Computed values

| crystal | space group | system | theory | result |
|---|---|---|---|---|
| yuanjiangite (AuSn) | - | (10-10) face | r²SCAN | work function φ 4.32 eV |
| ThAl4C4 | P-3m1 | - | r²SCAN | shear modulus 113 GPa; tensile modulus 272 GPa |
| AlAs7 | P2_13 | - | HSE06 | theoretical smallest direct gap 1.08 eV |
| defect chalcopyrite mercury indium selenide | - | bands: hse06, direction: fastest, kelvin: 300, field: 20, length: 50 | ensemble Monte Carlo (on r²SCAN's valleys corrected by HSE06) | peak electron drift velocity 1.58 10⁷ cm/s; field E at which electron v_d reaches 90% of v_max 17 kV/cm; threshold field E_th for peak electron velocity 22 kV/cm; drop in electron drift velocity from its peak to its value at twice the peak field 30 %; electron drift velocity v_d at E = 20 kV/cm 1.56 10⁷ cm/s; mean electron energy ⟨E⟩ (F = 20 kV/cm) 0.306 eV |
| RhBO3 | P6_3/m | temperature: 300, mass of: Rh, mass: 27.0 | Boltzmann equation in r²SCAN, with Rh's mass set to 27 | Tr(κ_ph)/3 at T = 300 K from the phonon Boltzmann equation at the r2SCAN level, with one atomic species assigned a different mass 49.37 W/mK; largest principal value of the r2SCAN BTE lattice thermal conductivity tensor at 300 K with the mass of one element artificially altered 64.62 W/mK; smallest principal component of the lattice thermal conductivity tensor at 300 K from the Boltzmann transport equation with r²SCAN and a modified mass for one element 41.74 W/mK; ratio of maximum to minimum directional lattice thermal conductivity at 300 K from the Boltzmann transport equation with r2SCAN and an altered atomic mass for one element 1.55; r2SCAN BTE isotope-pure κ_ph at T = 300 K, averaged over directions, with one element assigned a different mass 49.67 W/mK; average phonon linewidth-to-frequency ratio at 300 K from the r2SCAN Boltzmann transport equation with the mass of one element modified 0.80 % |
| NaCu3O2 | Ibam | temperature: 300 | Boltzmann equation in r²SCAN+U | orientation-averaged phonon thermal conductivity at T = 300 K from r²SCAN+U Boltzmann transport calculations 3.51 W/mK; lattice thermal conductivity along the least conductive direction at 300 K (BTE, r2SCAN+U) 2.37 W/mK; κ_lat anisotropy ratio (max/min) at 300 K from BTE calculations using r2SCAN with a Hubbard U correction 1.95; mean phonon Γ/ω at 300 K (r2SCAN+U BTE) 2.63 %; wave-like tunneling fraction of the lattice thermal conductivity at 300 K from the Boltzmann transport equation with r2SCAN+U 8.14 % |
| Sr3Cu26O16 | R32 | - | r²SCAN+U | density 5.59 g/cm3; formation energy ΔE_cp relative to the most competing phases 42 meV per atom |
| Cu4Zn3Sn | Im-3m | - | r²SCAN | shear modulus 36 GPa; tensile modulus 97 GPa |
| CaAg2Sc2V2SiO12 | I41/acd | temperature: 300 | r²SCAN | four-phonon scattering rate of heat-carrying phonons normalized to their total rate at 300 K (Boltzmann equation, r2SCAN functional) 14.5 %; mean free path above which phonons carry half of the heat at 300 K (Boltzmann transport, r²SCAN) 1.5 nm |
| Cs2NaPd3IrTe6 | R-3m | - | r²SCAN+rVV10 | shear modulus 17 GPa; tensile modulus 43 GPa |
| Tl4MgNb2O8 | C2/m | - | HSE06 | theoretical smallest direct gap 3.13 eV; theoretical fundamental gap including spin–orbit effects 3.07 eV; density 6.09 g/cm3; formation energy ΔE_cp relative to the most competing phases 34 meV per atom |
| Ni2HgCd | Fdd2 | - | r²SCAN | maximum local magnetic moment 0.66 μB; saturation magnetisation μ_0M_s 0.20 T; abs(P(E_F)) 18 %; energy by which FM order is favored over the best competing order 10 meV per magnetic atom |